Computed values

Compound	Symmetry	System	Theory	Remark	Result
TaCo₂ intermetallic	Fd3̄m	lithium atom occupying a tantalum lattice site, 1 out of 8	PBEsol+DMFT	-	largest paramagnetic-state d-shell local moment at long times 0.252 μB; largest unscreened (instantaneous) d-shell local moment 1.477 μB
NbFe₃ intermetallic	Pm3̄m	-	PBEsol+DMFT	-	largest paramagnetic-state d-shell local moment at long times 0.753 μB; largest unscreened (instantaneous) d-shell local moment 1.907 μB; effective mass enhancement 2.065
iron rhodium selenide (FeRh₂Se₄)	P1̄	chromium atom occupying an iron lattice site, 1 out of 4	PBEsol+DMFT	-	largest paramagnetic-state d-shell local moment at long times 3.036 μB; largest unscreened (instantaneous) d-shell local moment 3.330 μB
MgMn₂Rh₃ intermetallic	P4/mmm	-	PBEsol+DMFT	-	largest paramagnetic-state d-shell local moment at long times 3.792 μB; largest unscreened (instantaneous) d-shell local moment 3.926 μB
MgFe4Rh5	P4/mmm	(110) surface, 4.2 Å film	PBEsol+DMFT	-	largest paramagnetic-state d-shell local moment at long times 2.922 μB; largest unscreened (instantaneous) d-shell local moment 3.062 μB
AgCrF₂Te	P2/m	chlorine atom occupying a fluorine lattice site, 1 out of 12	PBEsol+DMFT	-	largest paramagnetic-state d-shell local moment at long times 3.531 μB; largest unscreened (instantaneous) d-shell local moment 3.631 μB
Fe₃Al intermetallic	Fm3̄m	antimony atom occupying an iron lattice site (next to 8 Fe), 1 out of 24	PBEsol+DMFT	-	largest paramagnetic-state d-shell local moment at long times 2.270 μB; largest unscreened (instantaneous) d-shell local moment 2.575 μB
chromium hafnium arsenide (CrHfAs₂)	P3̄m1	scandium atom occupying a hafnium lattice site, 1 out of 8	PBEsol+DMFT	-	largest paramagnetic-state d-shell local moment at long times 3.264 μB; largest unscreened (instantaneous) d-shell local moment 3.517 μB
Fe2Co3Ge	P-3m1	(10-10) surface, 3.4 Å film	PBEsol+DMFT	-	largest paramagnetic-state d-shell local moment at long times 2.739 μB; largest unscreened (instantaneous) d-shell local moment 2.887 μB
Ta₄V₂MnCo₅ intermetallic	Amm2	-	PBEsol+DMFT	-	largest paramagnetic-state d-shell local moment at long times 1.205 μB; largest unscreened (instantaneous) d-shell local moment 2.313 μB; effective mass enhancement 1.469
barium strontium ruthenium oxide (Ba₂SrRuO₆)	R3̄	-	PBEsol+DMFT	not the ground state	largest paramagnetic-state d-shell local moment at long times 1.500 μB; largest unscreened (instantaneous) d-shell local moment 2.132 μB
MnGa₄ intermetallic	R3̄m	hafnium atom occupying a manganese lattice site, 1 out of 6	PBEsol+DMFT	-	largest paramagnetic-state d-shell local moment at long times 0.498 μB; largest unscreened (instantaneous) d-shell local moment 1.968 μB
rhodium nickel sulfide (Rh₅NiS₈)	I4̄m2	neutral missing rhodium atom (4-fold site), simulation box of 28 atoms	PBEsol+DMFT	-	largest paramagnetic-state d-shell local moment at long times 0.277 μB; largest unscreened (instantaneous) d-shell local moment 1.311 μB
CoNiInSb	P21	-	PBEsol+DMFT	-	largest paramagnetic-state d-shell local moment at long times 0.196 μB; largest unscreened (instantaneous) d-shell local moment 1.383 μB; effective mass enhancement 1.377
calcium rhodium nitride (CaRhN)	P4/mmm	-	PBEsol+DMFT	-	largest paramagnetic-state d-shell local moment at long times 0.068 μB; largest unscreened (instantaneous) d-shell local moment 1.228 μB
B₂Fe₅Ga	I4/mcm	-	PBEsol+DMFT	-	largest paramagnetic-state d-shell local moment at long times 1.339 μB; largest unscreened (instantaneous) d-shell local moment 2.117 μB; effective mass enhancement 3.091